r2SCAN+rVV10 predicts that Sn3As2Se6 (P-3) has a ΔEf of -0.23 eV atom⁻¹.
r2SCAN gives Ba2TbReO6 (barium terbium rhenium oxide) (Fm-3m) a ΔEf of -2.92 eV atom⁻¹.
r2SCAN gives Th(SeO3)(SeO4) (P2_1/c) a ΔEf of -1.81 eV atom⁻¹.
r2SCAN+rVV10 predicts that ZrSn2F8 (zirconium tin fluoride) (C2/m) has a ΔEf of -3.12 eV atom⁻¹.
r2SCAN predicts that the Co-Ni-Ir compound Co4Ni7Ir (P-1) has a ΔEf of 0.00 eV atom⁻¹.
r2SCAN predicts that GdPd5As (gadolinium palladium arsenide) (P4/mmm) has a ΔEf of -0.69 eV atom⁻¹.
r2SCAN gives CaRuAsF (P4/nmm) a ΔEf of -2.07 eV atom⁻¹.
r2SCAN+rVV10 predicts that SrPTe3 (P2_1/c) has a ΔEf of -0.78 eV atom⁻¹.
r2SCAN predicts that Sr2AlSn2 (Ibam) has a ΔEf of -0.55 eV atom⁻¹.
r2SCAN predicts that the Mg-Zn compound Mg2Zn7 (R-3m) has a ΔEf of -0.08 eV atom⁻¹.
r2SCAN gives Li2ReF6 (lithium rhenium fluoride) (P4_2/mnm) a ΔEf of -2.75 eV atom⁻¹.
r2SCAN+U predicts that LiPuSnCl6 (lithium plutonium tin chloride) (P-31c) has a ΔEf of -1.88 eV atom⁻¹.
r2SCAN+rVV10 gives C6H3Cl2OTl (P2_1/c) a ΔEf of -0.22 eV atom⁻¹.
r2SCAN+U gives ZnMnSnO4 (P4122) a ΔEf of -1.81 eV atom⁻¹.
r2SCAN+rVV10 predicts that Na3Sr3AlSb4 (sodium strontium aluminum antimonide) (P6_3mc) has a ΔEf of -0.92 eV atom⁻¹.
r2SCAN+rVV10 predicts that hafnium(II) chloride (HfCl2) (P2_1/m) has a ΔEf of -1.82 eV atom⁻¹.
r2SCAN gives Ra2AmOsO6 (radium americium osmium oxide) (Fm-3m) a ΔEf of -2.52 eV atom⁻¹.
r2SCAN+rVV10 predicts that Pa3Sb4 (protactinium antimonide) (I-43d) has a ΔEf of -0.65 eV atom⁻¹.
r2SCAN+rVV10 predicts that ZrTe3 (Cmcm) has a ΔEf of -0.83 eV atom⁻¹.
r2SCAN predicts that the Mg-Cu-Zn compound MgCu5Zn2 (P4/mmm) has a ΔEf of -0.06 eV atom⁻¹.
r2SCAN predicts that FeV2Se4 (iron vanadium selenide) (Cm) has a ΔEf of -0.82 eV atom⁻¹.
r2SCAN gives Fe2Co7Ni (C2/m) a ΔEf of 0.01 eV atom⁻¹.
r2SCAN+rVV10 gives tristrontium diantimonide (Sr3Sb2) (P-3m1) a ΔEf of -1.23 eV atom⁻¹.
r2SCAN gives Li13In3 (Fd-3m) a ΔEf of -0.24 eV atom⁻¹.